Computed values

[r2SCAN] Ni2SrSi2 (I4/mmm, #139): electronic DOS in a window of about ±0.2 eV centered on the Fermi energy = 0.560 states/eV per atom, Drude plasma energy ħω_p averaged over directions = 5.429 eV, free-carrier plasma energy in the ab plane = 5.688 eV, ħω_p,c = 4.869 eV, ρ0λ averaged over transport directions = 9.899 10⁻¹⁶ Ω m², (ρλ)_ab = 8.707 10⁻¹⁶ Ω m²
[r²SCAN-L] Cu3RhTi4 (P4mm, #99): electronic DOS in a window of about ±0.2 eV centered on the Fermi energy = 0.662 states/eV per atom
[r2SCAN] GaIr2Sc3 (P4/mmm, #123) (remark: doubtful): electronic DOS in a window of about ±0.2 eV centered on the Fermi energy = 0.342 states/eV per atom
[BEEF-vdW] AgMg2BaGe (I4mm, #107): electronic DOS in a window of about ±0.2 eV centered on the Fermi energy = 0.451 states/eV per atom